DFT results

* Ta2Si in I4/mcm, interstitial Ta: r2SCAN (remark: not checked against measurements; its lowest form is Ta on Si's site plus Si interstitial) pressure derivative of the migration enthalpy, ∂H_m/∂p, for hops along c -0.2 Å³, effective attempt frequency from the Vineyard formula, c direction 2.8 THz, magnitude of the imaginary frequency at the saddle point along c 1.7 THz
* Mo(110)-(2×1)-O (θ = 1/2, 3-fold hollow sites), surface O atom (bonded to 3 Mo, and to Ta of the adsorbate; 0.4 Å above the adsorbate-free surface's top heavy atom; one of 2 alike) beside reacted Ta(NMe2)5 (split into C8H24N4Ta (on Mo and O) and C2H6N (on Mo)), surface coverage 0.89 nm⁻²: r²SCAN on r²SCAN+rVV10 geometries (remark: other products may be lower) Bader charge on O in the ground state -1.21 e, final-state Bader charge of O, including the core-hole charge -0.81 e
* amorphous SiO2 with 4.1 OH per 100 Å² of surface, tetrakis(dimethylamido)hafnium adsorbed on a full inhibitor layer of CF3COOH (bound by CF3COOH + OH* → C2O2F3* + H2O; 3.4 per nm²), less one molecule per cell,, cell footprint 1.45 nm²: transition-state theory on HSE06-D3(BJ)//r²SCAN+rVV10 (remark: not checked against measurements; one patch of a glass that a learned potential made; the slab has a lower form; with estimated vibrations) log10 of the molecular desorption rate constant in s⁻¹ at 150 °C 12.3
* isolated Mo adatom on the bare NiAl(110) surface: RPBE (remark: the same calculation in r2SCAN+rVV10 missed its lab check on barriers; functionals disagree on its spin) adatom migration barrier for hopping in the most favourable direction 0.422 eV, hopping diffusion barrier along the second easiest direction 0.443 eV
* reaction AlH3(N(CH3)3)* → AlH2(N(CH3)3)* + H* on Al/Sc-terminated Al3Sc(111) precovered with 10.3 Sc per nm², 1.16 nm² of surface per periodic cell: r²SCAN+rVV10//rev-vdW-DF2 (remark: the same calculation in rev-vdW-DF2 missed its lab check on clean surfaces' barriers; the saddle has no imaginary mode on a rigid slab; may include the slab's own magnetism) E_TS relative to the gas-phase reactant -2.83 eV
* the reaction Al(CH2CHCH2)Cl2* → Al(CH2CHCH2)Cl* + Cl* on Al/Rh-terminated RhAl(110): RPBE//rev-vdW-DF2 (remark: this method puts whole depositions too far uphill) reaction energy for separately adsorbed reactants and products -0.11 eV
* amorphous Al2O3 with 7.2 OH per 100 Å² of surface, reaction O-H* + WF6 → O-WF5* + HF at a full inhibitor layer of bis(dimethylamino)dimethylsilane (bound by SiMe2(NMe2)2 + H* → SiC4H12N* + C2H7N; 1.8 per nm²), cell footprint 1.11 nm²: rev-vdW-DF2//r²SCAN+rVV10 (remark: not checked against measurements; one patch of a glass that a learned potential made; the slab has a lower form) E(adsorbed products) − E(separated reactants) -0.37 eV, E(separated products) − E(separated reactants) -0.83 eV
* gas-phase reaction Nb(NMe2)5 → Nb(NMe2)4 + NMe2: a collision-limit estimate on r²SCAN-D4//PBE0-D3(BJ) (remark: not checked against measurements) log₁₀ of the upper-bound high-pressure-limit rate coefficient in s⁻¹ at 200 °C -2.7, log₁₀ of the upper-bound high-pressure-limit rate coefficient in s⁻¹ at 300 °C 1.3, log₁₀ of the upper-bound high-pressure-limit rate coefficient in s⁻¹ at 400 °C 4.0
* one Na atom on free-standing pristine monolayer 1H-MoS2, at 4% biaxial tension: r²SCAN+rVV10 (remark: this method missed its lab check) depth of the deepest binding site below the free-atom energy (positive if bound) 2.13 eV, penetration transition-state energy vs. free atom 3.48 eV, adsorption energy at the most stable site relative to bulk Na, negative if more stable than the bulk -1.00 eV, relative energy of the pass-through transition state (zero: Na atom in its bulk) 4.62 eV
* zincblende Si0.5Ge0.5, Ga substituting for Si, an ordered alloy, charge -1, atom: Si with 4 Ge at 2.39 to 2.41 Å, 3.9 Å from the defect: HSE06 ΔSCF on r²SCAN geometries (remark: such values missed their lab check; one k-point can split like atoms by about 0.3 eV; the frozen core may make Si's shifts 10 to 20% too large) Si 2p core-level shift relative to the perfect crystal -0.30 eV
* pseudomorphic V film on Fe(100), 3 ML coverage: r²SCAN+rVV10 (remark: the program warned about an electronic state) work function Φ 3.62 eV, closest film–substrate contact to Fe, first film layer 2.47 Å, first-layer Bader charge per atom 0.43 e, absolute value of the Hirshfeld-projected spin moment per atom, top layer 1.53 μ_B, first moment of the top layer's d-projected DOS relative to E_F 0.78 eV
* adlayer of Cp on Si-terminated C54-TiSi2(111), 1.82 nm² of surface per periodic cell: RPBE//rev-vdW-DF2 (remark: not checked against measurements; lies above a mixture of thinner and denser layers in rev-vdW-DF2) adlayer formation energy per adsorbate at 2.8/nm², with gaseous CH4 and H2 as reference states 6.99 eV